Calculated properties

Q: What does ωB97M-V/C-PCM//B3LYP-D4 give for the aqueous cleavage of the Cd-S bond of Cd(OH)(H2O)2-SH (a cluster model of CdS) by HBr (3 further explicit waters, etchant at 1 mol/L, its parts already together, a path on which the metal first binds the new group) (remark: this method missed its lab check; the change with temperature is unreliable; the metal has fewer neighbors than in many solids, so may react far more easily than its film; the metal may hold too few waters; ωB97M-V's barriers on metals are below measured ones)?
A: The log₁₀(k$_{TST}$/s⁻¹) per bond (80 °C, [preassociated etchant] = 1 M) is 5.6.

Q: What does DFT (PBEsol) give for adsorbed atomic H on the (110) surface of NiAl (Pm$\bar{3}$m, cubic) ((5 4 $\bar{1}$) vicinal without reconstruction, 10.5 Å wide terraces separated by steps running along [1$\bar{1}$1], step-bound H with bonds to 1 edge Ni and 1 terrace Ni, H–H spacing 9.9 Å along the step) (remark: not checked against measurements)?
A: The E − E$_{terrace}$,min, lowest of 2 distinct values is -0.05 eV and the energy relative to the most stable terrace site (higher of 2 distinct values) is -0.04 eV.

Q: What does PBEsol on HSE06 geometries give for $\mathrm{Mn_{Si}}$ in Si$_{2}$N$_{2}$O (Cmc2$_{1}$, orthorhombic) (charge 0, spin 3/2, about C1 symmetry, nucleus: Mn with 1 O at 1.77 Å and 3 N at 1.81 to 1.84 Å, part of the defect and with the most spin) (remark: not checked against measurements; the sign means little, as η is near 1)?
A: The e²Qq/h (⁵⁵Mn) is -72.6 MHz.

Task: estimate the HISS result for V_O near the interface of an amorphous Al$_{2}$O$_{3}$ layer on bixbyite In$_{2}$O$_{3}$(001) (5.2 Å into the a-Al$_{2}$O$_{3}$ from interface 1) (remark: one site in one model; shallow levels aren't counted; the defect moves or rebonds away from this site; a lower structure may be missing).
Answer: equilibrium charge state at any Fermi energy within the band gap of bixbyite-phase In$_{2}$O$_{3}$ 2 e

Q: What does harmonic transition-state theory on optB88-vdW//rev-vdW-DF2 give for the reaction Si3H8* → SiH3SiH2* + SiH3* on Si-terminated IrSi(011) (axes b < a < c) precovered with 5.1 F per nm² (1.57 nm² cell) (remark: the same calculation in rev-vdW-DF2 missed its lab check on clean surfaces' barriers; a bond is so stretched that an adsorbate may be little more than its pieces; the surface itself rearranges; only an estimate, as no saddle converged; further bonds break past the saddle)?
A: The log10 k$_{b}$ (s⁻¹ per site, unit coverages) at 300 °C is -10.7.

Task: estimate the ωB97X-D3(BJ) result for the pre-reaction complex of the gas-phase protolysis SnCl$_{4}$ + CH$_{3}$CH$_{2}$OH → Sn(CH$_{3}$CH$_{2}$O)Cl$_{3}$ + HCl (singlet state).
Answer: length of the Sn–Cl bond that is cleaved in the reaction 2.31 Å, Sn-Cl MBO (bond broken on reaction) 0.96, length of the H–O bond that is cleaved in the reaction 0.97 Å, H-O MBO (bond broken on reaction) 0.94, r(Sn–O) for the bond made in the reaction 2.36 Å and tin-oxygen bond order from Mayer analysis for the bond that the reaction forms 0.28

Task: estimate the LAK on r²SCAN geometries result for an O atom (bonded to 3 In and 1 Zn; 4.00 Å from the defect) at an O vacancy (charge +2; the missing O was bonded to 3 In; nearest metals In at 2.1 Å, In at 2.1 Å, In at 2.7 Å, Zn at 3.0 Å and In at 3.8 Å) in amorphous In-Zn-O with In:Zn = 5:1 (remark: such values missed their lab check; a learned potential made the glass; the sign means little, as η is near 1).
Answer: ¹⁷O quadrupole coupling constant (C_Q) 0.85 MHz

Q: What does r2SCAN meta-GGA give for $\mathrm{Pt_{B}}$ in zinc-blende BP (F$\bar{4}$3m, cubic)?
A: The nearest-neighbor Pt-P distance (charge state -1) is 2.18 Å and the off-center displacement of Pt (charge state -1) is 0.18 Å.

Task: estimate the DFT (PBEsol) result for ZrO$_{2}$ with the antipolar Pbca structure (epitaxially strained to the (101) plane of the polar phase at -3% biaxial strain, in its own lowest-energy orientation) (remark: not checked against measurements).
Answer: shortest axis of the pseudocubic unit cell 4.899 Å, intermediate pseudo-cubic cell parameter 5.054 Å and largest pseudocubic lattice parameter 5.244 Å

Task: estimate the HSE06 hybrid DFT result for S on O's site in β-Ga2O3 (C2/m) (charge +3, spin 1/2, on the O site with 3 Ga at a mean 1.91 Å, about C1 symmetry, nucleus: O with 3 Ga at 1.86 to 1.98 Å, 2.7 Å from the atom with the most spin) (remark: this charge is never the stable one).
Answer: a$_{iso}$(¹⁷O) -17.0 MHz, anisotropic ¹⁷O hyperfine coupling constant b (A∥ = a + 2b) -12.0 MHz, oxygen-17 quadrupole coupling constant (QCC) 4.16 MHz, asymmetry parameter η 0.84, Voronoi spin population of the atom 0.071 electrons and s contribution to the site's PAW-sphere spin magnetisation 0.003 electrons

Task: estimate the r2SCAN meta-GGA result for a Zn atom (bonded to 5 O; 2.84 Å from the defect) at interstitial H (charge +1; as a hydroxyl; nearest metals Ga at 2.5 Å, Zn at 2.6 Å, Zn at 2.8 Å, In at 2.9 Å and In at 2.9 Å) in amorphous indium gallium zinc oxide with an atomic ratio of In:Ga:Zn = 2:3:1 (remark: such values missed their lab check; a learned potential made the glass).
Answer: ⁶⁷Zn NMR quadrupolar coupling parameter C_Q -13.2 MHz and electric field gradient asymmetry parameter 0.84

Q: What does DD-RSH-CAM give for $\mathrm{Re_{Ti}}$ in macedonite (PbTiO$_{3}$)?
A: The zero-phonon energy for hole capture at a centre of charge 0 is 2.00 eV, the structural relaxation energy after a defect of charge 0 captures a hole is 1.12 eV, the average vibrational quantum for hole capture by a center of charge 0 is 77 meV, the lower bound on the Huang–Rhys factor S for hole capture in charge state 0 is 14.5, the crossing-point barrier for nonradiative multiphonon hole capture by the center in charge state 0 is 0.18 eV and the luminescence band maximum for radiative capture of a hole by the defect with charge 0 is 0.89 eV.

Q: What does r²SCAN ΔSCF on r²SCAN+rVV10 geometries give for a C atom (in C3H9OSi; bonded to 3 H and Si; C-Si 1.88 Å) of reacted SiMe3(OH) (split into C3H9OSi (on Hf) and H (on O)) on bare monoclinic HfO2(-111) (coverage 0.76 per nm²) (remark: its lab check passed, but had no case like this; other products may be lower)?
A: The C 1s core ionization energy (relative to the vacuum level of the surface with no adsorbate, calibrated using one experimental peak) is 289.02 eV.

Task: estimate the RPBE result for a single Mn adatom on Zn(0001) (remark: the same calculation in r2SCAN+rVV10 missed its lab check on metal adatoms; functionals disagree on its spin).
Answer: adatom binding energy relative to the free atom (negative = bound) -1.141 eV

Task: estimate the r2SCAN meta-GGA result for Si substituting for Al at the coincidence interface of Al3Sc(111) with Si-terminated 3C-SiC(111) (1 solute per 1.16 nm², 4:13 surface unit cell match, twist angle 13.9°, SiC strain 4.1% and 4.1%) (remark: this method missed its lab check; an idealized interface, with no sites tried inside the SiC; the conductor would break within itself first).
Answer: change in Griffith work of interfacial separation per solute atom (Rice-Wang, negative if embrittling), solute on the Al$_{3}$Sc fracture surface -0.13 eV and ΔW$_{sep}$ (solute on the Al$_{3}$Sc fracture surface) -0.02 J/m^2

Q: What does RPBE//rev-vdW-DF2 give for Al(CH$_{3}$)$_{2}$Cl$_{2}$* + RuCl(CO)$_{3}$* → Ru(CH$_{3}$)Cl(CO)$_{3}$* + Al(CH$_{3}$)Cl$_{2}$* on RuAl(110) (Al/Ru termination) (remark: a bond is so stretched that an adsorbate may be little more than its pieces; the barrier may be far too high, as the path may not begin at the reactant's lowest pose; the path may not begin at the reactant's pose)?
A: The activation barrier with respect to the separately adsorbed reactants is 1.83 eV.